Calculated properties

r2SCAN+rVV10 gives Ca2Sb2O7 (P-1) (remark: doubtful) a hole effective mass (harmonic mean over directions) of 4.123 m_0. DFT-PBEsol gives InGaAl2N4 (R-3m) (at a pressure of 20 GPa) a V/N of 8.9 A^3/atom.